Computed values

Formula	Space group	System	Functional	Result
MgNiO3	R-3	-	r2SCAN+U	root mean square atomic displacement (Mg, ∥ c, 298 K) 0.070 Å; rms thermal displacement of Mg atoms normal to the c axis at 298 K 0.067 Å; root mean square atomic displacement (Ni, ∥ c, 298 K) 0.052 Å; rms thermal displacement of Ni atoms normal to the c axis at 298 K 0.049 Å; root mean square atomic displacement (O, ∥ c, 298 K) 0.068 Å; rms thermal displacement of O atoms normal to the c axis at 298 K 0.065 Å
triclinic Ca1 Cr1 O7 P2	P-1	at T = 600 K	r2SCAN+U	v_median of heat carriers along the axis of largest κ 2.5 km/s; median τph (heat carriers, highest-κ direction) 1.4 ps
SrHgGeSe4	Ama2	-	r2SCAN and r2SCAN+rVV10	max. EO coefficient rij 2.71 pm/V; (n³r)_max 62.7 pm/V; maximum electro-optic figure of merit n³r/ε (ε along the field) 4.83 pm/V
monoclinic Mg1 Mn1 O6 Si2	C2/c	-	r2SCAN+U	magnetic moment per atom 0.00 Bohr magnetons per atom